compound & case & theory & remark & O 1s binding energy shift without final-state effects, relative to the O average in the defect-free film [eV] & O 1s binding energy shift in the initial-state approximation, relative to the same atom without the defect [eV] \\
\hline
low-density amorphous InGaZnO4 (5.24 g/cm³) & O atom (bonded to 2 In and 2 Zn; 3.73 Å from the defect) at interstitial H (charge -1; as a hydroxyl; nearest metals In at 2.6 Å, Zn at 2.6 Å, Ga at 3.0 Å, Ga at 3.0 Å and Ga at 3.1 Å) & DFT (r2SCAN) & not checked against measurements; a learned potential made the glass; metals trap two of the electrons, and in HSE06 such forms are almost never as stable as charge +1; without the cell's charged background, about 0.2 eV higher per unit of positive charge; with the core hole its sign may differ & -0.13 & -0.03 \\